Computed values

La2CoSe (space group Cmcm)
functional: r2SCAN+rVV10
main component Vzz of the EFG tensor at Co: -0.81 ×10²¹ V/m²
EFG asymmetry (Co): 0.84
magnitude of the Co quadrupole coupling constant: 8.21 MHz
highest nuclear quadrupole resonance frequency of cobalt: 1.62 MHz
main component Vzz of the EFG tensor at Se: 1.70 ×10²¹ V/m²
EFG asymmetry (Se): 0.18

Y2RuIr3Si4 (space group P-4m2)
functional: r²SCAN
volume-specific absorption cross-section σ_abs/V of a small sphere in H₂O (400–700 nm): 17 μm²/μm³
volume-specific absorption cross-section σ_abs/V of a small sphere in H₂O (700–1350 nm): 7.1 μm²/μm³

Hf6InAl (space group P4/mmm)
functional: r²SCAN
first-neighbor distance r(Hf–Al): 3.05 angstrom
shortest Hf–Hf bond length: 3.05 angstrom
first-neighbor distance r(Hf–In): 3.09 angstrom

CaYO2(O2) (space group Cm)
functional: r²SCAN
K/G: 3.56
longitudinal acoustic velocity: 5.56 km/s
transverse speed of sound: 2.52 km/s
average acoustic velocity: 2.84 km/s
characteristic Debye temperature Θ: 351 K
κ_min: 1.0 W/(m·K)

LaSi2P6 (space group Cmc21)
functional: r2SCAN shifted to the HSE06 gap
n (E ∥ a, λ = 589 nm): 3.75
nb(589 nm): 3.97
nc(589 nm): 3.78

Ba3Pu2MoO9 (space group P2/m)
functional: r²SCAN
first-neighbor distance r(Mo–O): 1.95 angstrom
first-neighbor distance r(Pu–O): 2.18 angstrom
first-neighbor distance r(Ba–O): 2.89 angstrom

BaSrBiO4 (space group I4mm)
functional: r²SCAN
real part ε1 of the complex permittivity for 633 nm light: 2.8
ε2 at 633 nm: 0.11

Sc6C2Bi3 (space group I4/mmm)
functional: r²SCAN
unscreened Drude plasma energy: 1.74 eV
smallest principal value of unscreened ħω_p: 0.79 eV
ħω of the lowest plasmon: 15.79 eV
absorptance averaged over the solar spectrum in the opaque limit: 59 %
T_lum (film thickness 10 nm): 32 %
width of the hyperbolic region: 0.00 eV